hybrid DFT (HSE06) run on TlS3Br [P-1] finished: calculated least direct gap = 2.53 eV, calculated band gap with spin-orbit coupling = 2.37 eV, calculated least direct gap with spin-orbit coupling = 2.52 eV
hybrid DFT (HSE06) run on Ba2SrB6O12 [R-3c] finished: calculated least direct gap = 6.66 eV, calculated band gap with spin-orbit coupling = 6.49 eV
hybrid DFT (HSE06) run on HgAuSe [C2/m] finished: calculated least direct gap = 0.87 eV, calculated band gap with spin-orbit coupling = 0.61 eV, calculated least direct gap with spin-orbit coupling = 0.78 eV
hybrid DFT (HSE06) run on C16H21N3 [Cc] finished: calculated least direct gap = 4.34 eV, calculated band gap with spin-orbit coupling = 4.30 eV
hybrid DFT (HSE06) run on KLi2AcBi2 [P-3m1] finished: calculated least direct gap = 1.39 eV, calculated band gap with spin-orbit coupling = 0.43 eV, calculated least direct gap with spin-orbit coupling = 0.76 eV
hybrid DFT (HSE06) run on Ba4CeRh3O12 [C2/m] finished: calculated least direct gap = 0.92 eV
r2SCAN+U run on NaPuVF6 [P-31c] finished: calculated least direct gap = 1.05 eV, calculated band gap with spin-orbit coupling = 1.04 eV
hybrid DFT (HSE06) run on RbTlI2 [P4/mmm] finished: calculated least direct gap = 3.03 eV, calculated band gap with spin-orbit coupling = 2.06 eV, calculated least direct gap with spin-orbit coupling = 2.33 eV
hybrid DFT (HSE06) run on scheelite RaMoO4 finished: calculated least direct gap = 5.64 eV, calculated band gap with spin-orbit coupling = 5.61 eV, calculated least direct gap with spin-orbit coupling = 5.61 eV
GW (G₀W₀@r2SCAN) run on AgAuF5 [P-1] finished: calculated least direct gap = 2.07 eV, quasiparticle weight at valence top = 0.65, quasiparticle weight at conduction bottom = 0.63
hybrid DFT (HSE06) run on PbPtH2F8 [C2/m] finished: calculated least direct gap = 4.50 eV, calculated band gap with spin-orbit coupling = 3.97 eV, calculated least direct gap with spin-orbit coupling = 4.41 eV
hybrid DFT (HSE06) run on Cs5TaO4F2 [Amm2] finished: calculated least direct gap = 5.14 eV, calculated band gap with spin-orbit coupling = 5.13 eV, calculated least direct gap with spin-orbit coupling = 5.13 eV
hybrid DFT (HSE06) run on CsReBr4 [Pbca] finished: calculated least direct gap = 2.55 eV
DFT (r2SCAN) run on KPO3 [Pnma] finished: calculated least direct gap = 5.69 eV
hybrid DFT (HSE06) run on 1T-Sc2CCl2 [P-3m1] finished: calculated least direct gap = 2.01 eV, calculated band gap with spin-orbit coupling = 1.62 eV
r2SCAN+rVV10 run on C12H26N6O8 [P-1] finished: calculated least direct gap = 5.44 eV